First-principles data

[PBE force theorem] Y2Mn2GaSi (space group P4mm), transition: Néel: paramagnetic Curie temperature θp (force theorem) = 368 K
[PBE force theorem] Mn-Ni-Cu-Ga compound Mn₅Ni₈Cu₃Ga₄ (space group I4mm), transition: Curie: paramagnetic Curie temperature θp (force theorem) = 707 K, magnon bandwidth from the magnetic force theorem = 133 meV, magnon stiffness calculated with the force theorem = 218 meV Å²